ruthenium monoaluminide in Pm-3m (under (110)[1-10] shear, all other stress components relaxed) was studied in DFT (r2SCAN), where its distance between the Ru-Ru neighbours that the load stretches most (at 0% shear strain) equals 2.981 Å, its distance between the Ru-Ru neighbours that the load stretches most (at 1.4% shear strain) equals 3.002 Å, its distance between the Ru-Ru neighbours that the load stretches most (at 3.5% shear strain) equals 3.035 Å, its distance between the Ru-Ru neighbours that the load stretches most (at 7% shear strain) equals 3.092 Å, its distance between the Ru-Ru neighbours that the load stretches most (at 10.5% shear strain) equals 3.153 Å and its distance between the Ru-Ru neighbours that the load stretches most (at 14% shear strain) equals 3.218 Å.
elemental ruthenium in P6_3/mmc (under (10-10)[-12-10] shear, all other stress components relaxed) was studied in DFT (r2SCAN), where its distance between the Ru-Ru neighbours that the load stretches most (at 0% shear strain) equals 2.704 Å, its distance between the Ru-Ru neighbours that the load stretches most (at 1.4% shear strain) equals 2.721 Å, its distance between the Ru-Ru neighbours that the load stretches most (at 3.5% shear strain) equals 2.749 Å, its distance between the Ru-Ru neighbours that the load stretches most (at 7% shear strain) equals 2.800 Å and its distance between the Ru-Ru neighbours that the load stretches most (at 10.5% shear strain) equals 2.858 Å.